Calculated properties

We ran r²SCAN on the (0001) TiTaC2 surface [R-3m] (outermost layer a half layer of Ti, subsurface C) and found that its surface energy per unit area is 3.89 J/m^2.

We ran r²SCAN on the neutral V_Au defect in Sr3Au2 [R-3] (Au-rich conditions) and found that its formation enthalpy is 1.79 eV.